First-principles data

Co4PdNi(11-20) surface (P3m1, trigonal), 7.6 Å film | SOGGA (remark: doubtful: it includes the strain energy of another functional's geometry) | surface energy per unit area 2.63 J m⁻²
LaIr(10-10) surface (P6_3/mmc, hexagonal), 15.4 Å film | r2SCAN+SOC | surface energy per unit area 0.99 J m⁻²
Mg2ZnS2Se(100) surface (Cmc2_1, orthorhombic), 17.9 Å film | DFT-HSE06 | surface energy per unit area 0.57 J m⁻²
NbRhPtCu(100) surface (I-4m2, tetragonal), 3.9 Å film | vdW-DF3-opt1 (remark: doubtful: it includes the strain energy of another functional's geometry) | surface energy per unit area 2.65 J m⁻²
monoclinic sodium hexafluoroscandate(001) surface, 4.1 Å film | HISS (remark: doubtful: it includes the strain energy of another functional's geometry) | surface energy per unit area 0.45 J m⁻²
Ga2GeTe(110) surface (I-42d, tetragonal), 8.4 Å film | DFT-HSE06 | surface energy per unit area 0.55 J m⁻²
HfZrMoZn (P4mm), (110) surface, 7.1 Å film | MACE-MPA-0 (machine-learned potential) | surface energy per unit area 1.82 J m⁻²
aluminium oxide (Al2O3) (P2_1/c, monoclinic), (001) slab, 7.5 Å film | BLYP (remark: doubtful: it includes the strain energy of another functional's geometry) | surface energy per unit area 1.31 J m⁻² [experiment: Al2O3 (phase not stated): mean surface energy = 0.905 J/m² (polycrystal)]
lead hafnium oxide (PbHfO3) (R-3, rhombohedral), (10-11) slab, 13.9 Å film | BLYP (remark: doubtful: it includes the strain energy of another functional's geometry) | surface energy per unit area 0.75 J m⁻²
VMo(311) surface (Fd-3m, cubic), 11.0 Å film | PET-OMat-S (machine-learned potential) | surface energy per unit area 3.00 J m⁻²
GdPt2Si2(100) surface (P4/nmm, tetragonal), 8.3 Å film | DFT-r2SCAN (remark: doubtful: it includes the strain energy of another functional's geometry) | surface energy per unit area 1.38 J m⁻²
Ti5Mn4Co(110) surface (P4/mmm, tetragonal), 8.3 Å film | DFT-r2SCAN (remark: doubtful) | surface energy per unit area 2.04 J m⁻²
Mg2LaPt2(100) surface (I4/mmm, tetragonal), 6.1 Å film | DFT-HSE06 (remark: doubtful: it includes the strain energy of another functional's geometry) | surface energy per unit area 1.08 J m⁻²
MoAl4(100) surface (I4/m, tetragonal), 9.8 Å film | PET-OMat-S (machine-learned potential) | surface energy per unit area 1.78 J m⁻²
Mg4AgCu(100) surface (I422, tetragonal), 6.5 Å film | DFT-HSE06 (remark: doubtful: it includes the strain energy of another functional's geometry) | surface energy per unit area 0.98 J m⁻²
Ca3Au4Ge2(110) surface (C2/m, monoclinic), 8.2 Å film | WC (remark: doubtful: it includes the strain energy of another functional's geometry) | surface energy per unit area 1.01 J m⁻²
ZrSbSe(100) surface (Immm, orthorhombic), 5.6 Å film | DFT-r2SCAN | surface energy per unit area 1.03 J m⁻²
NbW4Mo(100) surface (C2/m, monoclinic), 15.5 Å film | DFT-r2SCAN | surface energy per unit area 3.65 J m⁻²
BaGa5(10-10) surface (P6/mmm, hexagonal), 7.9 Å film | DFT-PBEsol | surface energy per unit area 0.66 J m⁻²
YScGa(001) surface (Pnma, orthorhombic), 8.2 Å film | r2SCAN+SOC | surface energy per unit area 1.19 J m⁻²
YScN2(001) surface (I4_1/amd, tetragonal), 9.3 Å film | DFT (LDA) | surface energy per unit area 1.33 J m⁻²
CoCuSnBi (P3m1), (11-20) surface, 6.1 Å film | DFT-HSE06 (remark: doubtful: it includes the strain energy of another functional's geometry) | surface energy per unit area 1.04 J m⁻²
CoNiCu2(11-20) surface (R-3m, rhombohedral), 7.4 Å film | EAM (force field) | surface energy per unit area 1.92 J m⁻²
Sr2CuO2ClBr(100) surface (I4mm, tetragonal), 9.8 Å film | DFT-r2SCAN | surface energy per unit area 0.97 J m⁻²